Computed values

* triclinic C₁₈H₁₀Cl₈CuF₄N₂S₂ in P1̄, #2, (101̄) face, top layer H, then Cl: r²SCAN+rVV10 surface formation energy 0.14 J/m^2
* tetragonal Sr₃Te₂S in I4/mmm, #139, La(Sr), Wyckoff site 4e at 0, 0, 0.34, growth conditions giving the lowest defect formation energy: r²SCAN+rVV10 with HSE06 band edges (remark: further charges may be stable) formation energy with the Fermi level at midgap -0.43 eV
* SrAsSe2F in P4/nmm: r²SCAN+rVV10 theoretical band gap of the monolayer 0.28 eV
* BaB2Se4 in Cccm, Si on B's site, in the growth that favours it most: r²SCAN+rVV10 with HSE06 band edges (remark: further charges may be stable) formation energy with the Fermi level at midgap 1.31 eV
* hexagonal Ta₅N₆ in P6₃/mcm, #193, (101̄2) face, top layer N, then Ta, N and Ta: r2SCAN surface formation energy 2.11 J/m^2
* mixed-valence perovskite CsAuI₃, (112) face, top layer I, then I and Cs₂Au₂I₂: r²SCAN+rVV10 surface formation energy 0.20 J/m^2
* La2MgPtO6 in P21/c, (010) surface, ending in 2 O over La, from the bulk band edges: r2SCAN CBM depth below vacuum 2.83 eV
* orthorhombic Ga₅As₃S₃ in Pmm2, #25, C(As), 1c position, (x, y, z) = (0.5, 0, 0.26): r²SCAN with HSE06 band edges ε(-1/0) − E_v 0.03 eV, E_c − ε(-1/0) 1.68 eV
* Sr2CoF6 in P21/c, (001) surface, ending in F over Co, from the bulk band edges: HSE06 CBM depth below vacuum 2.25 eV
* gamma-BiB₃O₆, Nd(Bi), at the allowed chemical potentials that minimize its formation energy: r²SCAN with HSE06 band edges formation energy with the Fermi level at midgap 0.15 eV
* monoclinic CaMn₂Bi₂ in P2₁/m, #11, (101̄) face, top layer Bi, then Mn: r2SCAN theoretical surface bandgap E_g 0.00 eV
* monoclinic Ga₂O₃, nearest-neighbor Al(Ga)–Oᵢ pair: r2SCAN metastable ε(-1/0) − E_v 2.47 eV, metastable ε(-2/-1) − E_v 2.15 eV
* tetragonal SrCa₁₉ in P4/mmm, #123, (001) face, top layer SrCa, then 2 Ca: r2SCAN electron work function 2.65 eV
* PuNi3-type YIr₃, (0001) face, top layer half a plane of Ir, then Y: r2SCAN electron work function 2.99 eV
* monoclinic Mg₂CdO₃ in Cc, #9, (010) face, top layer MgCdO, then O: r2SCAN surface formation energy 1.26 J/m^2
* tetragonal BaLa₄Cu₄FeO₁₃ in P4/m, #83: r²SCAN+U enthalpy of formation -2.47 eV atom⁻¹
* In4GeS3 in I4/mmm, (101) surface, ending in half a plane of InS over InS and InGe: r2SCAN surface formation energy 0.44 J/m^2
* cubic C in Fd3̄m, #227, nearest-neighbor O(C)–Cᵢ pair: HSE06 (remark: shallow levels aren't counted) most favorable charge state for all E_F from VBM to CBM 0 e
* monoclinic ZrO2 in P21/c, C on O's site next to Sr on Zr's site: HSE06 (remark: C_O–Sr_Zr(+4) is lower with its parts further apart; the host may rearrange around C_O–Sr_Zr(+4); C_O–Sr_Zr(+4) may not be converged) ε(+2/+4) − E_v 2.71 eV, E_c − ε(+2/+4) 2.50 eV
* Ge₀.₇₅Pt₀.₂₅O₂ in P4₂/mnm, #136, randomly substituted solid solution: r2SCAN ΔE_mix 2.8 meV/atom, enthalpic interaction parameter 0.045 eV per shared site, net spin moment m_s 0.00 Bohr magnetons per atom, theoretical density 7.70 g/cm3, volume expansion relative to Vegard's rule 0.3 %
* orthorhombic Ge₄Se₉ in Pca2₁, #29, V(Se), on the 4a site, fractional coordinates 0.15, 0.3, 0.09: r²SCAN+rVV10 with HSE06 band edges (remark: further charges may be stable) emission FWHM at room temperature for hole capture in charge state -1 0.41 eV
* CsTa3O6(SeO3)2 in P-3m1, W on Ta's site, site 2d at 1/3 2/3 0.3: r²SCAN with HSE06 band edges no. of unpaired e⁻ (charge +1) 0.00, no. of unpaired e⁻ (charge 0) 1, no. of unpaired e⁻ (charge -2) 1
* orthorhombic PbUO₄ in Pbcm, #57, Oᵢ: r²SCAN with HSE06 band edges (remark: further charges may be stable) ZPL position for hole capture by a center of charge -1 1.80 eV, reorganisation energy λ for hole capture by a centre of charge -1 1.70 eV
* η2-CuAl in C2/m, #12, single cobalt impurity atom: r2SCAN (remark: it replaces Cu) ΔH_soln (at solute saturation) 0.20 eV, solute-induced volume change -2.6 Å³ per solute atom
* orthorhombic TlCuThSe₃ in Cmcm, #63, V(Cu): HSE06 (remark: further charges may be stable) ε(-1/+1) − E_v 0.05 eV, E_c − ε(-1/+1) 2.21 eV
* orthorhombic Sr₃Au₄Si₄ in Immm, #71, (114) face, top layer Si, then Si and SrAu: r2SCAN surface formation energy 0.78 J/m^2
* rhombohedral ZnAlPSe in R3m, #160, (112̄0) face, top layer ZnAlPSe, then ZnAlPSe, from the bulk band edges: r2SCAN VBM depth below vacuum 5.95 eV
* orthorhombic Ti₅B₆ in Cmmm, #65, (021) face, top layer half a plane of Ti, then Ti, Ti and B: r2SCAN direction-averaged surface stress (tensile positive) 1.2 N/m
* monoclinic ZnAs₂O₄ in P2₁/c, #14: r²SCAN+rVV10 with HSE06 band edges p-type limit of E_F − E_V 0.70 eV, n-type pinning energy below the conduction band minimum 0.97 eV
* trigonal ZrNb₃Sn₂C₂ in P3m1, #156, (0001) face, top layer Zr, then C: r2SCAN electron work function 4.45 eV
* ZnMn2S4 in Fd-3m, (111) surface, ending in Mn over Zn and, on the other side, ending in Zn over 3 S: r2SCAN mean surface energy γ 0.68 J/m^2, directionally averaged mean tensile surface stress f -0.4 N/m
* monoclinic IrV₃O₉ in C2/c, #15, (101̄) face, top layer O, then O, from the bulk band edges: HSE06 VBM depth below vacuum 7.59 eV